DFT results

Ag3PTe4 in No. 31
functional: r2SCAN+SOC
remark: doubtful: it includes the strain energy of another functional's geometry
E_form: 0.00 eV/atom

NbCo2B2 in No. 36
functional: r2SCAN
E_form: -0.46 eV/atom

Fe5Si in No. 123
functional: mBEEF
remark: doubtful: it includes the strain energy of another functional's geometry
E_form: -0.14 eV/atom

Rh6Ni5Pt3 in Amm2
functional: r2SCAN
remark: doubtful
E_form: -0.03 eV/atom

wolframite-type scandium niobate
functional: r2SCAN+D3(BJ)-ATM
E_form: -3.39 eV/atom

Y3RhAlIn2Ge2 in No. 40
functional: r2SCAN
E_form: -0.88 eV/atom

YTiIr2Al in I-4m2
functional: LDA
remark: doubtful: it includes the strain energy of another functional's geometry
E_form: -0.85 eV/atom

Ba2LaRh in No. 129
functional: PET-MAD-S 1.6 (machine-learned potential)
E_form: -0.35 eV/atom

TiTaO4 in P2/c
functional: HSE06
remark: doubtful: it includes the strain energy of another functional's geometry
E_form: -3.04 eV/atom

Au4In2Sb in No. 166
functional: r2SCAN
E_form: -0.09 eV/atom

CdZn2S3 in No. 9
functional: PBEsol
E_form: -0.76 eV/atom

Cd4HgS4Te in No. 8
functional: PBEsol
E_form: -0.50 eV/atom

Co3Pd2 in No. 194
functional: TM
remark: doubtful: it includes the strain energy of another functional's geometry
E_form: 0.09 eV/atom

Hf2TiMo9 in No. 71
functional: HSE06
E_form: -0.04 eV/atom

Ge3N4 (germanium nitride) in No. 159
functional: SevenNet-l3i5 (machine-learned potential)
E_form: -0.09 eV/atom
observed: Ge3N4 (phase not stated): formation enthalpy -61.9 kJ/mol (298 K)

Hf2ZrRu3Co3Al3 in Imm2
functional: LDA
remark: doubtful: it includes the strain energy of another functional's geometry
E_form: -0.68 eV/atom

HfZrSeSTe2 in No. 12
functional: r2SCAN+D3(BJ)
E_form: -1.33 eV/atom

Ta3Si in I-4
functional: PBEsol
E_form: -0.44 eV/atom
observed: Ta3Si (P42/n): formation enthalpy -37 kcal/mol (298 K)

Ca2SnS4 in No. 55
functional: MACE-MPA-0 (machine-learned potential)
E_form: -1.38 eV/atom

In2Ga2SeS3 in No. 42
functional: PET-OMat-S (machine-learned potential)
E_form: -0.53 eV/atom

Hf2PtSe4Te2 in Cm
functional: optB88-vdW
remark: doubtful: it includes the strain energy of another functional's geometry
E_form: -0.86 eV/atom

Zr3Co3Zn2Hg in No. 38
functional: MACE-MPA-0 (machine-learned potential)
E_form: -0.27 eV/atom

Fe2Ni12AlGa in No. 139
functional: SOGGA11
remark: doubtful: it includes the strain energy of another functional's geometry
E_form: -0.12 eV/atom

V3Mo2Pd in P4/mmm
functional: r2SCAN
E_form: -0.12 eV/atom